Calculated properties

Crystal, Space group, System, Theory, Remark, Result
zinc-blende GeSi, F-43m, "interstitial B, ordered model, charge +1", hybrid DFT (HSE06), "from a small supercell, whose images affect the defect strongly", on-site spring constant k_min of boron in the most compliant direction 5.7 eV/Å²; on-site force constant of B along the intermediate principal axis 5.7 eV/Å²; maximum principal value of the onsite force-constant tensor Φ_ii of the boron atom 18.5 eV/Å²
diamond (C), -, "B in an interstitial position, charge +1", hybrid DFT (HSE06), "from a small supercell, whose images affect the defect strongly", on-site spring constant k_min of boron in the most compliant direction 9.8 eV/Å²; on-site force constant of B along the intermediate principal axis 53.1 eV/Å²; maximum principal value of the onsite force-constant tensor Φ_ii of the boron atom 78.7 eV/Å²
zinc-blende AlAs, F-43m, "B on As's site, charge -2", hybrid DFT (HSE06), -, diagonal element of the isotropic on-site force-constant matrix of B 14.7 eV/Å²
cubic GaSb, -, "B substituting for Ga, neutral", DFT-PBEsol, the host's gap nearly or wholly closes in this functional, diagonal element of the isotropic on-site force-constant matrix of B 8.4 eV/Å²
4H-SiC, "P6_3mc, No. 186", "B substituting for Si, 4H polytype, hexagonal (h) Si site, charge -1", hybrid DFT (HSE06), -, on-site spring constant k_min of boron in the most compliant direction 16.2 eV/Å²; on-site force constant of B along the intermediate principal axis 16.9 eV/Å²; maximum principal value of the onsite force-constant tensor Φ_ii of the boron atom 16.9 eV/Å²
w-AlN, -, "B substituting for N, charge +4, B relaxed off the site, like an interstitial beside a vacancy", DFT-PBEsol, -, on-site spring constant k_min of boron in the most compliant direction 9.2 eV/Å²; on-site force constant of B along the intermediate principal axis 21.6 eV/Å²; maximum principal value of the onsite force-constant tensor Φ_ii of the boron atom 31.7 eV/Å²